Simulation summary

* ordered Sn0.25Ge0.75 in Cm, Si replacing Ge (SiGe) (site 4 of 12), 1 of 36 replaced: r2SCAN meta-GGA electronic DOS in a window of about ±0.4 eV centered on the Fermi energy 0.057 states/eV per atom